First-principles data

We ran PET-OMat-S (machine-learned potential) on Ag3 La1 Si1 [I4mm] and found that its wavenumber of the lowest-lying optical phonon at the Brillouin zone centre (negative if imaginary) is 58.24 1/cm.